First-principles data

We ran r²SCAN on Nb$_2$VB$_6$ (space group P6/mmm, no. 191) and found that its reflectance (λ = 450 nm) is 52 %, its reflectance (λ = 550 nm) is 64 %, its reflectance (λ = 633 nm) is 70 % and its reflectance (λ = 650 nm) is 71 %.